Calculated properties

Compound; Symmetry; Theory; Result
monoclinic MoGdO4F; No. 14; DFT (r2SCAN); "electron mass 7° off the a-axis 2.8 mₑ; electron m* at 7° relative to the a–b plane normal 3.1 mₑ; electron mass parallel to the b-axis 34 mₑ"
monoclinic Rb4Ge3B6O17; No. 9; DFT (r2SCAN); "effective electron mass along c* 0.54 mₑ; electron effective mass me* along the a direction 0.61 mₑ; electron mass parallel to the b-axis 0.62 mₑ"